First-principles data

[DFT (PBEsol)] GeO8Si2Ti (P3m1), on the lattice of ZrGeSi2O8: mean electron effective mass = 3.55 m_e
[GLLB-SC] Li3PS4 (I-42m): mean electron effective mass = 1.30 m_e